First-principles data

FeCo6Zn3 [P21/m] by DFT (r2SCAN) → magnetic moment 0.00 μB/atom